Computed values

| crystal | case | functional | on-site force constant of Cr (softest direction) [eV/Å²] | on-site force constant of Cr (intermediate direction) [eV/Å²] | on-site force constant of Cr (stiffest direction) [eV/Å²] |
|---|---|---|---|---|---|
| 2H-AlN | Cr interstitial, defect charge +3, spin magnetic moment 3 μ_B | DFT-HSE06 | 21.2 | 25.4 | 27.5 |